Crystal; Space group; System; Method; Remark; Result
half-Heusler SnIrNb; -; -; optB86b-vdW; -; lowest optical phonon at the zone centre (negative if imaginary) 187.4 cm⁻¹
RuNi; R-3m; -; DFT (PBEsol); -; lowest optical phonon at the zone centre (negative if imaginary) 141.1 cm⁻¹
NaYSeTe; I212121; -0.8% biaxial strain in the (001) plane; r2SCAN meta-GGA; -; "lowest optical phonon at the zone centre (negative if imaginary) 55.82 cm⁻¹; mean electronic relative permittivity 4.892; long-wavelength refractive index (mean over directions) 2.212"
tetragonal PdMoHf2; P4/mmm, no. 123; -; HSE06 hybrid DFT; -; lowest optical phonon at the zone centre (negative if imaginary) 66.74 cm⁻¹
hexagonal Zr4SbC2As; P-6m2, no. 187; -; PET-OMAD-S (machine-learned potential); -; lowest optical phonon at the zone centre (negative if imaginary) 91.50 cm⁻¹
trigonal Ca2SF2; P-3m1, no. 164; shear strain of +1.5% between the [0001] and [1-100] directions; DFT (PBEsol); -; "lowest optical phonon at the zone centre (negative if imaginary) 153.0 cm⁻¹; mean electronic relative permittivity 3.450; long-wavelength refractive index (mean over directions) 1.857"
tetragonal InZn2MgCa; I-4m2, no. 119; in the unit cell of CaMgZn2Al; SG4; -; lowest optical phonon at the zone centre (negative if imaginary) 99.01 cm⁻¹
orthorhombic ZnHg2SeTe2; Imm2, no. 44; under an applied pressure of 1.5 GPa; PET-OMat-S (machine-learned potential); -; lowest optical phonon at the zone centre (negative if imaginary) 17.01 cm⁻¹
tetragonal FeCaO4; I-4, no. 82; in the unit cell of CaRuO4; DFT (PBEsol); -; lowest optical phonon at the zone centre (negative if imaginary) 118.4 cm⁻¹
cubic SnInSb; F-43m, no. 216; in the unit cell of InSnBi; r2SCAN meta-GGA; -; lowest optical phonon at the zone centre (negative if imaginary) 60.51 cm⁻¹
tetragonal ordered Ga2SnTe0.5S0.5; I-4, no. 82; -; PET-MAD-S 1.6 (machine-learned potential); -; lowest optical phonon at the zone centre (negative if imaginary) 49.54 cm⁻¹
tetragonal CaAgCsTe2; I-4m2, no. 119; -; DFT (PBEsol); -; "lowest optical phonon at the zone centre (negative if imaginary) 43.00 cm⁻¹; mean electronic relative permittivity 5.890; long-wavelength refractive index (mean over directions) 2.427; birefringence (extraordinary less ordinary index) -0.118"
ZnO; -; (10-10) biaxial strain, ε = -2%; PBEsol+U; -; lowest optical phonon at the zone centre (negative if imaginary) 95.34 cm⁻¹
cubic PtPdCr6N2; Fm-3m, no. 225; -; r2SCAN meta-GGA; -; lowest optical phonon at the zone centre (negative if imaginary) -89.32 cm⁻¹
CuHg2GaSe4; I-4; +1.5% shear strain between [110] and [001]; DFT (PBEsol); -; lowest optical phonon at the zone centre (negative if imaginary) 29.63 cm⁻¹
rhombohedral BiCsTe2; R-3m, no. 166; -; r2SCAN meta-GGA; -; lowest optical phonon at the zone centre (negative if imaginary) 40.63 cm⁻¹
tetragonal SnMgN2; I4_1/amd, no. 141; -; r2SCAN meta-GGA; -; lowest optical phonon at the zone centre (negative if imaginary) 162.0 cm⁻¹
As2O2Te; I4/mmm; -; HSE06 hybrid DFT; -; lowest optical phonon at the zone centre (negative if imaginary) -263.4 cm⁻¹
tetragonal CuAuSrGe2; I-4m2, no. 119; (001) biaxial strain, ε = +0.75%; HSE12; -; lowest optical phonon at the zone centre (negative if imaginary) 40.50 cm⁻¹
tetragonal In2Pd; I4/mcm, no. 140; (100) biaxial strain, ε = +0.8%; DFT (PBEsol); -; lowest optical phonon at the zone centre (negative if imaginary) 76.48 cm⁻¹
triclinic GaPOTeSe2; P1, no. 1; -; SevenNet-l3i5 (machine-learned potential); -; lowest optical phonon at the zone centre (negative if imaginary) 38.88 cm⁻¹
cubic PdErSb; F-43m, no. 216; -; PET-OMat-S (machine-learned potential); -; lowest optical phonon at the zone centre (negative if imaginary) 136.2 cm⁻¹
hexagonal PbCsCO3F; P-6m2, no. 187; (0001) biaxial strain, ε = +1%; r2SCAN meta-GGA; -; lowest optical phonon at the zone centre (negative if imaginary) -80.80 cm⁻¹
cubic CdPd7; Fm-3m, no. 225; +2.4% [110] uniaxial strain, lateral dimensions fixed; DFT (PBEsol); -; lowest optical phonon at the zone centre (negative if imaginary) 86.01 cm⁻¹
rhombohedral CrRbSe2; R3m, no. 160; -; PET-OMat-S (machine-learned potential); -; lowest optical phonon at the zone centre (negative if imaginary) 45.95 cm⁻¹
trigonal MgCd2S2Te; P3m1, no. 156; -; DFT (PBEsol); -; lowest optical phonon at the zone centre (negative if imaginary) 31.01 cm⁻¹
VAl; Cmcm; -; DFT (PBEsol); -; lowest optical phonon at the zone centre (negative if imaginary) -78.31 cm⁻¹
BaPdLiGa; R3m; -; HSE06 hybrid DFT; -; lowest optical phonon at the zone centre (negative if imaginary) 39.50 cm⁻¹
tetragonal AgCu3Cl4; I-42m, no. 121; +1.6% (001) biaxial strain, out-of-plane dimension fixed; HSEsol; -; lowest optical phonon at the zone centre (negative if imaginary) 38.13 cm⁻¹
tetragonal SrLiNaSiO4; I-4, no. 82; -3% (001) biaxial strain, out-of-plane dimension fixed; r2SCAN meta-GGA; -; "lowest optical phonon at the zone centre (negative if imaginary) 175.4 cm⁻¹; mean electronic relative permittivity 2.839; long-wavelength refractive index (mean over directions) 1.685; birefringence (extraordinary less ordinary index) 0.022"
HfAuCoZn; F-43m; -; PET-OMat-S (machine-learned potential); not the ground state; lowest optical phonon at the zone centre (negative if imaginary) 111.4 cm⁻¹
trigonal In2Au2Co; P3m1, no. 156; -; DFT (PBEsol); -; lowest optical phonon at the zone centre (negative if imaginary) 65.32 cm⁻¹